First-principles data

DFT (r2SCAN) gives MgAuAl (Pnma) a DOS at the Fermi level (SOC included) of 0.32 per eV per atom.
DFT (r2SCAN) predicts that Ca2AgAu3Sn4 (P-4m2) has a DOS at the Fermi level (SOC included) of 0.36 per eV per atom.
DFT (r2SCAN) predicts that Sr2Au2Ge3 (Cmcm) has a DOS at the Fermi level (SOC included) of 0.28 per eV per atom.
DFT (r2SCAN) gives Co2Rh2IrPt2 (C2/m) a DOS at the Fermi level (SOC included) of 1.03 per eV per atom and an atomization energy per atom with SOC of 5.22 eV per atom.
DFT (r2SCAN) predicts that HfZr2As2 (P4/mbm) has a DOS at the Fermi level (SOC included) of 0.37 per eV per atom.
DFT (r2SCAN) predicts that CoRuRh2Ir4 (P2/m) has a DOS at the Fermi level (SOC included) of 1.01 per eV per atom and an atomization energy per atom with SOC of 5.85 eV per atom.
DFT (r2SCAN) gives Hf2ZrCo4As4 (Pm) a DOS at the Fermi level (SOC included) of 0.34 per eV per atom.
DFT (r2SCAN) predicts that Zr2Rh5Sb (Pbam) has a DOS at the Fermi level (SOC included) of 0.05 per eV per atom.
r²SCAN+rVV10 predicts that Y5Bi4Te (Immm) has a DOS at the Fermi level (SOC included) of 0.24 per eV per atom.
DFT (r2SCAN) gives Sr2Cu2Sn (Immm) a DOS at the Fermi level (SOC included) of 0.26 per eV per atom.
DFT (r2SCAN) predicts that LaRhCuSn2 (P4/nmm) has a DOS at the Fermi level (SOC included) of 0.49 per eV per atom.
r²SCAN+rVV10 predicts that α-RhBi4 has a DOS at the Fermi level (SOC included) of 0.24 per eV per atom.
DFT (r2SCAN) gives W2MoAl (Ama2) a DOS at the Fermi level (SOC included) of 0.42 per eV per atom.
DFT (r2SCAN) gives YTi6Sn4 (R-3m) a DOS at the Fermi level (SOC included) of 0.65 per eV per atom.
DFT (r2SCAN) gives Sr2Au6AlSi (R-3m) a DOS at the Fermi level (SOC included) of 0.32 per eV per atom.
DFT (r2SCAN) gives ScCu4Sn (F-43m) a DOS at the Fermi level (SOC included) of 0.64 per eV per atom.
DFT (r2SCAN) predicts that Co2AuS4 (Fd-3m) has a DOS at the Fermi level (SOC included) of 0.47 per eV per atom.
r²SCAN+rVV10 predicts that Bi3Sb2 (Cm) has a DOS at the Fermi level (SOC included) of 0.03 per eV per atom.
DFT (r2SCAN) predicts that Mg3PdPt (Cmcm) has a DOS at the Fermi level (SOC included) of 0.31 per eV per atom.
DFT (r2SCAN) gives ordered Mg0.75Zn0.25Pt3 (P4/mmm) a DOS at the Fermi level (SOC included) of 0.97 per eV per atom and an atomization energy per atom with SOC of 4.81 eV per atom.
r²SCAN+rVV10 gives Ba4SbIBr2 (P2/m) a DOS at the Fermi level (SOC included) of 0.45 per eV per atom.
DFT (r2SCAN) gives Ba2Au17 (R-3m) a DOS at the Fermi level (SOC included) of 0.19 per eV per atom.
r²SCAN+rVV10 gives AuBi2As (R3m) a DOS at the Fermi level (SOC included) of 0.37 per eV per atom.
DFT (r2SCAN) gives Ti3Au2Al3 (Pmmm) a DOS at the Fermi level (SOC included) of 0.39 per eV per atom.
DFT (r2SCAN) gives Ca3Ta3WN8 (R-3m) a DOS at the Fermi level (SOC included) of 0.39 per eV per atom and an atomization energy per atom with SOC of 6.21 eV per atom.
r²SCAN+rVV10 predicts that GaSnBi (I4mm) has a DOS at the Fermi level (SOC included) of 0.47 per eV per atom.
r²SCAN+rVV10 predicts that Ba2AuZrTe5 (Cmc2_1) has a DOS at the Fermi level (SOC included) of 0.35 per eV per atom.
DFT (r2SCAN) gives YTiPt6 (P4/mmm) a DOS at the Fermi level (SOC included) of 0.46 per eV per atom and an atomization energy per atom with SOC of 5.92 eV per atom.
DFT (r2SCAN) predicts that La21Mn8C12Sb7 (Fm-3m) has a DOS at the Fermi level (SOC included) of 0.50 per eV per atom.
DFT (r2SCAN) predicts that BaAu6Ge2 (P4/mmm) has a DOS at the Fermi level (SOC included) of 0.29 per eV per atom.
DFT (r2SCAN) gives TiTa4Nb4 (I4/mmm) a DOS at the Fermi level (SOC included) of 1.34 per eV per atom and an atomization energy per atom with SOC of 6.66 eV per atom.
DFT (r2SCAN) gives Bi2ScO6 (P321) a DOS at the Fermi level (SOC included) of 0.22 per eV per atom.